First-principles data

[DFT (r2SCAN)] La₂Ni₃Sb₄Zn (space group #115), +0.5% uniaxial strain along [110] (remark: doubtful: the average over energy may be far from the value at the Fermi level itself, and can even change the other way): electronic density of states near the Fermi level (within about 0.2 eV) = 0.370 states/eV per atom
[DFT (PBEsol)] Al₈Nb (space group #139): electronic density of states near the Fermi level (within about 0.2 eV) = 0.590 states/eV per atom
[N12-SX] SSe₃Sn₃Te₂ (space group #156): electronic density of states near the Fermi level (within about 0.2 eV) = 0.135 states/eV per atom
[OFR2] Mg₂Te₃Zn (space group #71): electronic density of states near the Fermi level (within about 0.2 eV) = 0.229 states/eV per atom